formula; system; method; remark; result
α-cristobalite SiO2(101) with 4.9 × 10¹⁴ F atoms/cm²; one impact of a neutral 25 eV Ar atom, incident along the normal, on a line that passes 0.67 Å from F 0.9 Å above the top and 1.21 Å from Si 0.6 Å below the top, slab at 0 K; r²SCAN molecular dynamics; one trajectory, not a mean; maximum recoil energy of any F target atom 4.51 eV
rearranged form of amorphous Si3N4 with F and NH; one impact of a neutral 50 eV Ar atom, incident at 30° from the normal, on a line that passes 1.59 Å from H 1.0 Å below the top and 1.66 Å from N 1.8 Å below the top, slab at 0 K; r²SCAN molecular dynamics; "one trajectory, not a mean; a learned potential made the glass"; "maximum recoil energy of any F target atom 0.58 eV; maximum recoil energy of any H target atom 1.16 eV"